Simulation summary

According to DD-r²SCANH with spin-orbit coupling, Ca3Ga2Si3O12 [Ia-3d] has an E_g^dir − E_g (DD-r2SCANH) of 0.00 eV. According to r²SCAN, CaLa(O2)2F [Cmcm] has a formation energy per atom of -2.6 eV/atom. At the HSE06 level, Li5Si2B12 [P2_1/m] shows a theoretical band-gap energy of 0.0 eV. According to r²SCAN+rVV10, ZnGeAs2 [P-42c] has a bulk modulus K of 72 GPa. According to r²SCAN, YScSi2O4N2 [C2/c] has a bulk modulus K of 163 GPa. According to r²SCAN, ZnGeTeO6 [P312] has a theoretical density of 6.19 g/cm³, a formation energy with respect to competing phases of 9 meV per atom and a cohesive energy per atom of 4.17 eV/atom. At the r²SCAN, for the best-conducting or the mean polarisation level, Hf2Ta2CN3 [R-3m] (remark: above a zero of ε1 at 3.56 eV that is too damped to count) shows an energy of the first plasmon for the polarisation of highest conductivity or averaged over polarisations of 18.83 eV. At the r²SCAN+rVV10 level, Cd6InSb4I3 [I-4m2] shows a net magnetization of 0.0 μB per atom. According to r²SCAN, Y2Ni2O7 [Fd-3m] (temperature: 300, grain: 50) has a lattice contribution to the thermal conductivity at 300 K, maximized over direction (Boltzmann equation, r2SCAN functional) of 9.97 W/m·K, a r2SCAN-BTE orientationally averaged lattice thermal conductivity at 300 K in the isotopically pure limit of 10.01 W/m·K, a τ_4ph⁻¹/τ_tot⁻¹ for heat-carrying modes (r2SCAN-BTE, T = 300 K) of 12.7 %, a MFP below which phonons contribute 50% of κ_lat at 300 K (r²SCAN, BTE) of 76.4 nm, an a-axis lattice thermal conductivity at 300 K (r2SCAN, phonon BTE) of 9.97 W/m·K and a b-axis κ_l at T = 300 K obtained by solving the BTE with the r²SCAN functional of 9.97 W/m·K. According to r²SCAN, BeAl10O16 [R3m] has a V/N of 9 A^3/atom. At the r²SCAN level, SrN2 [I4/mmm] shows a net magnetization of 0.0 μB per atom. At the Boltzmann equation in r²SCAN+U level, MgVO2 [R-3m] (temperature: 300, grain: 20) shows a mean relative phonon linewidth at 300 K (BTE, r2SCAN+U) of 0.57 % and an off-diagonal share of the phonon thermal conductivity at 300 K in an r2SCAN+U BTE calculation of 0.47 %. At the r²SCAN+rVV10 level, PbInSeI [R3m] shows a theoretical density of 6.43 g/cm³, a formation energy with respect to competing phases of 57 meV per atom and a cohesive energy per atom of 3.01 eV/atom. According to r²SCAN+rVV10, KBa3Bi4O12 [P-42m] has a 555 nm reflectivity contrast between light polarizations of 2 points. According to r²SCAN+U, Lu2Cu6In3GaO12 [P-31m] has a V/N of 13 A^3/atom. At the r²SCAN level, Sc4Os6AlSi [P-3m1] (remark: the magnetic order is undecided) shows a maximum on-site magnetic moment of 0.41 Bohr magnetons, a net magnetization of 0.15 T, an absolute spin polarisation at the Fermi level of 40 % and an energy advantage of parallel spin alignment over the best alternative arrangement of 1 meV per magnetic atom. According to r²SCAN, LiGa2F6 [P4_2/mnm] has a V/N of 11 A^3/atom. According to r²SCAN, Bi2InO5 [Pnma] has a V/N of 15 A^3/atom. At the PBEsol level, HfZr2Pd [Cmcm] shows a bulk modulus K of 119 GPa. According to r²SCAN+rVV10, the ZnInAsTe (11-20) surface [R3m] has a surface formation energy of 0.6 J/m2. According to r²SCAN, Ga6As4O15 [P-1] has a theoretical density of 4.48 g/cm³, a formation energy with respect to competing phases of 45 meV per atom and a cohesive energy per atom of 4.56 eV/atom. According to an independent-particle absorption spectrum (r²SCAN+rVV10, shifted to HSE06's gap), NaN5 [C2/c] (gap: HSE06, wavelength: 589, thickness: 500) has a theoretical absorption onset offset E_onset − E_g of 0.13 eV, a real part of the complex refractive index at 589 nm of 1.57 and a birefringence value (Δn) at λ = 589 nm of 0.285. At the r²SCAN+rVV10 level, LiTe3 [Im-3m] shows a bulk modulus K of 46 GPa. At the LDA level, the (11-21) surface of ThIrSn [P-62m] shows a surface formation energy of 1.4 J/m2.